When Be2CuAlTe4 (I-42m) is calculated with DFT (LDA), the CBM effective mass is 0.38 m0.

When calcium fluoride (CaF2) (Fm-3m) (+1% uniaxial strain along [111]) is calculated with MACE-MPA-0 (machine-learned potential), the elastic strain energy is 0.276 meV/atom and the uniaxial normal stress (compression negative) is 0.632 GPa.

We ran PET-MAD-S 1.6 (machine-learned potential) on Sc2BiSe (R3m) (remark: without LO-TO splitting) and found that its top zone-centre optical mode is 218 1/cm.

When CdSnSeTe (P63mc) is calculated with r2SCAN+rVV10, the CBM effective mass is 0.13 m0.

When SrCuMnGe2 (F222) (F222 order) is calculated with PET-OMat-S (machine-learned potential) (remark: not the ground state), the bulk modulus K is 59 GPa.

When MgLaNi2Sb2 (P-3m1) (on the lattice of MgLaNi2As2) is calculated with PBEsol+DMFT, the maximum PM-phase persistent d-shell moment is 0.040 μ_B, the max. d-shell μ_inst is 0.872 μ_B and the effective mass enhancement is 1.119.

When Cu2PbSnSeTe3 (Ama2) is calculated with vdW-DF-cx (remark: doubtful: it includes the strain energy of another functional's geometry), the formation enthalpy is -0.03 eV atom⁻¹.

When Sn2STe (P4/mmm) (on the lattice of Pb2STe) is calculated with DFT-HSE06, the calculated bandgap energy is 0.25 eV.